First-principles data

According to r2SCAN+rVV10, single Rh atom on freestanding pristine monolayer TiS2 in the 1T phase (at its adsorption site) (remark: the spin state depends on the k-mesh) has a Hirshfeld moment of Rh of 0.00 μB and a net spin moment of 0 μB.